First-principles data

crystal  space group  case  method  result  expt.
Li₂CuPb  F4̄3m  -  PBEsol with the coupling to phonons  linear specific heat coefficient 3.30 mJ/(mol K²)  -
NaFeF₃  Cc  -  r2SCAN+U  enthalpy of formation -2.7 eV per atom  -
LiBF₄  I4̄  -  r²SCAN  ρ_calc 1.77 g cm⁻³; energy relative to competing phases 14 meV/atom; atomisation energy per atom 5.04 eV per atom  LiBF4 (orthorhombic): density 1.967 g/cm³
BaSr2Br5Cl  Pm  temperature: 300  r²SCAN  κL along the highest-κ direction at room temperature (r2SCAN, BTE) 0.62 W m-1 K-1; lowest principal lattice thermal conductivity at room temperature from the phonon Boltzmann equation with r2SCAN force constants 0.54 W m-1 K-1; max/min LTC anisotropy at room temperature (DFT-r2SCAN + BTE) 1.15; direction-averaged phonon thermal conductivity of the isotopically pure crystal at room temperature from the Boltzmann transport equation with r2SCAN 0.57 W m-1 K-1; r2SCAN average phonon linewidth-to-frequency ratio at room temperature 5.8 %; relative coherence contribution to the lattice thermal conductivity at room temperature (r2SCAN) 37 %  -
Pd3BeH  P4/mmm  -  r²SCAN  bulk resistivity at room temperature 17 μΩ-cm  -
RePCl  P2₁/c  -  HSE  computed minimum direct band gap 1.50 eV  -
Ba2PtCuP2  P-6m2  -  r2SCAN+rVV10, for the best-conducting or the mean polarisation  lowest plasmon energy (best-conducting or mean polarization) 12.12 eV  -
ScRh₂H₃  Imm2  -  r²SCAN  net magnetization 0.0 Bohr magnetons per atom  -
PrRh₃Si₂  Imma  -  r2SCAN+rVV10  maximum plasma energy ħω_p 3.77 eV; plasma frequency ratio (largest/intermediate) 1.6  -
Na2Zr(O2)3  P31m  -  r²SCAN  cell volume per atom 13 Å3/atom  -
Sn5Sb4Te3  P3m1  -  r2SCAN+rVV10, from the optical spectrum  intraband plasma frequency 4.25 eV  -
Cs₂PtF₆  P3̄m1  -  r2SCAN, of the electrons alone, at long wavelengths  index of refraction 1.567; Δn 0.036  refractive index 1.542 (single crystal, least principal value)
Tb₂MnN₃  Immm  -  PBEsol, harmonic  PBEsol highest phonon frequency ω_max 729 cm-1; PBEsol minimum phonon frequency ω_min (negative if imaginary, otherwise set to 0) 0 cm-1; lowest zone-centre optic phonon wavenumber calculated with PBEsol (negative when imaginary) 119 cm-1  -
LaF₃  Pmmn  -  r²SCAN  enthalpy of formation -4.4 eV per atom  LaF3 (P-3c1): formation enthalpy -405 kcal/mol, or -4.39 eV/atom (298 K)
BaCu₆P₂  I4/mmm  -  r2SCAN+rVV10  net magnetization 0.0 Bohr magnetons per atom  -
LiCaScN₂  Cmc2₁  -  r2SCAN+rVV10  ρ_calc 3.02 g cm⁻³; atomisation energy per atom 4.76 eV per atom  -
Ba3Mg4Cd2As6  P31m  temperature: 300, bands: hse06, carriers: electrons, doping: 19  perturbation theory (r2SCAN)  clamped-ion permittivity ε∞ used for AMSET transport calculations 8.8  -
Zr(OH)₂F₂·5H₂O  P1̄  -  r2SCAN+rVV10  ρ_calc 2.33 g cm⁻³; energy relative to competing phases 14 meV/atom; atomisation energy per atom 4.12 eV per atom  -
NaCaCu₂O₄  Amm2  -  r²SCAN  current spin polarisation (positive for majority spin) 0.0 %; smallest unscreened plasma frequency for any polarisation direction 0.51 eV; maximum directional plasma frequency ωp,max 5.12 eV; ρλ product 26.2 10⁻¹⁶ Ω m²; ρλ figure of merit along the optimum axis 9.0 10⁻¹⁶ Ω m²; ρ0λ along the worst transport axis 632.2 10⁻¹⁶ Ω m²  -
Mg3Cu2Sn3  Imm2  -  r2SCAN, for the best-conducting or the mean polarisation  lowest plasmon energy (best-conducting or mean polarization) 13.33 eV  -
Sc₂ON  R3̄m  -  GGA-PBEsol  bulk resistivity at room temperature 10 μΩ-cm  -
ordered Ba₀.₅Sr₀.₅ThN₂  R3̄m  -  r2SCAN+rVV10  ρ_calc 8.18 g cm⁻³; energy relative to competing phases 17 meV/atom; atomisation energy per atom 6.03 eV per atom  -
PON  P1  -  HSE  computed electronic band gap 6.4 eV  -
BaB₂O₃F₂  P321  -  r²SCAN  cell volume per atom 11 Å3/atom  -